When a neutral Ge vacancy (site 2 of 3) in Ge3Si2C3 [P3m1] (32-atom cell) is calculated with PBEsol, the DOS within ~0.4 eV of EF is 0.146 states/eV per atom. When La2Ni3PdZn3Ge3 [P3m1] is calculated with PBEsol, the DOS within ~0.4 eV of EF is 0.517 states/eV per atom and the mixing enthalpy with respect to P6/mmm La2Pd4Zn3Ge3 and P6/mmm La2Ni4Zn3Ge3 is 9.013 meV per atom. When the titanium vanadium silicide Ti3VSi8 [C222] is calculated with PW91, the DOS within ~0.4 eV of EF is 0.315 states/eV per atom. We ran LDA on I substituting for Te (next to 6 Ge) in Ge2SbAuTe5 [P3m1] (1 in 20) and found that its DOS within ~0.4 eV of EF is 0.479 states/eV per atom. When a neutral Al-on-Y antisite in yttrium aluminum silicide YAlSi [Cmcm] (36-atom simulation cell) is calculated with MS2, the DOS within ~0.4 eV of EF is 0.326 states/eV per atom. We ran LDA on the hafnium tantalum carbide HfTaC2 [P4/mmm] and found that its DOS within ~0.4 eV of EF is 0.244 states/eV per atom. When SnNi8GeSi6 [Amm2] is calculated with PBEsol, the DOS within ~0.4 eV of EF is 0.313 states/eV per atom and the mixing enthalpy with respect to Pmm2 Ni4GeSi3 and Pmm2 Ni4SnSi3 is 4.222 meV per atom. We ran r2SCAN+D3(BJ) on InGaP2 [R-3m] and found that its DOS within ~0.4 eV of EF is 0.422 states/eV per atom. We ran WC on a La dopant on a Sr site (4-fold site) in Sr5Si2Se [P4/mmm] (20% La-doped) and found that its DOS within ~0.4 eV of EF is 0.682 states/eV per atom. When a Ta dopant on a Ti site (site 1 of 2) in hafnium tungsten titanium oxide HfWTi2O8 [Pm] (1 of 8 replaced) is calculated with PBEsol, the DOS within ~0.4 eV of EF is 0.145 states/eV per atom. When a neutral vacancy on the As sublattice (next to 4 Sc and 2 Th) in thorium scandium arsenide ThSc3As4 [Pm-3m] (32-atom simulation cell) is calculated with r²SCAN, the DOS within ~0.4 eV of EF is 0.350 states/eV per atom. We ran PBE on Pb substituting for Bi in Cu12AlZnBi2 [P-6m2] (16.7% Pb) and found that its DOS within ~0.4 eV of EF is 0.289 states/eV per atom.